Compound & Theory & Remark & Result \\
\hline
gas-phase reaction MoBr4 → MoBr3 + Br & rev-vdW-DF2//PBE0-D3(BJ) & not checked against measurements & ΔH_rxn at 298 K 308.9 kJ mol⁻¹ \\
gas-phase reaction Sb(tBu)3 → SbH(tBu)2 + Me2C=CH2 & PBE0-D3(BJ) & not checked against measurements & heat of reaction at 298 K (ΔH, negative if exothermic) 74.8 kJ mol⁻¹; ΔS_rxn at 298 K and 1 bar 203 J/(mol K) \\